DFT results

Crystal, System, Theory, Wiberg bond index (WBI) for the Ti-N bond to the departing group, IAO partial charge of the central Ti [e], IAO charge q(N) of the leaving atom [e]
the second transition state in the aqueous cleavage of the Ti-N bond of Ti(NH2)3-NHTi(NH2)3 (a cluster model of a nitrogen-rich nitride of Ti) by H2O2 (keeping its O-O bond), "3 further explicit waters, etchant at 1 mol/L, a path on which the metal first binds the new group; at this point: H transfer", ωB97M-V/SMD//B3LYP-D4, 0.47, 1.35, -0.93